When Cd9In14GeS32 (C2/m) is calculated with r2SCAN meta-GGA, the bulk modulus K is 73 GPa. We ran GGA-PBEsol on Sc3Ni7B2(10-11) surface (P63/mmc, no. 194) (without spin polarization) and found that its surface energy per unit area is 2.39 J/m2. We ran r2SCANh on RaZn7Sc15GaO32 (Cm) and found that its ΔHf is -3.16 eV/atom. When IrIn3(100) surface (P42/mnm, no. 136) is calculated with RPBE, the H adsorption energy (RPBE) is -0.69 eV, the S adsorption energy (RPBE) is -1.00 eV and the difference in energy of adsorption (H minus S) at the GGA-RPBE level is 0.31 eV.